Hf3CN2 [C2/m] by AM05 → average volume per atom 11.7 Å^3/atom
AgCr2LiO4 [P6_3/mmc] by PBE+U → net magnetic moment μ 0.75 Bohr magnetons per atom
ordered MoSe1.25Te0.75 [Pm] by LDA → orientationally averaged effective hole mass (harmonic average) 1.375 m_0
ordered Hf0.5Ti0.5O2 [Pmn2_1], shear strain of +2.25% between the [001] and [010] directions by PET-MAD-S 1.6+D3(BJ) (machine-learned potential) → E_strain 0.295 meV/atom, stress in shear 0.261 GPa
ordered PtS0.5Se1.5 [Pm], Pm site ordering, fraction of unlike pairs = 42% by r2SCAN+D3(BJ) → D(E) averaged from about 0.4 eV below to about 0.4 eV above EF 0.151 states/eV per atom, configurational energy (P2/m ordering taken as zero) 0.836 meV/atom
ordered In0.25Sc0.5Ga0.25N [I-4m2], shear strain of +4.5% between the [100] and [001] directions by PBE (remark: doubtful) → orientationally averaged effective hole mass (harmonic average) 0.436 m_0
ordered Ga0.5Al0.5As0.5Sb0.5 [Pmm2] by SCAN (remark: doubtful: it includes the strain energy of another functional's geometry) → formation enthalpy -0.29 eV atom⁻¹
orthorhombic GeNi [Pnma], +0.8% (010) biaxial strain by PBE (remark: doubtful) → E_strain 0.888 meV/atom